DFT results

We ran r2SCAN meta-GGA on an O atom (bonded to 1 In and 3 Zn; 3.07 Å from the defect) at an O vacancy (charge 0; the missing O was bonded to 1 In and 2 Ga; nearest metals Ga at 1.5 Å, Ga at 1.6 Å, In at 2.3 Å, Zn at 3.1 Å and Ga at 3.4 Å) in amorphous multicomponent oxide with In, Ga and Zn cations in a mole ratio of 1:1:2 (remark: not checked against measurements; a learned potential made the glass; with the core hole its sign may differ) and found that its ΔEB(O 1s, initial state) with respect to the pristine-film O average is 0.18 eV and its initial-state oxygen 1s core-electron binding energy minus that of the same atom without the defect is 0.14 eV.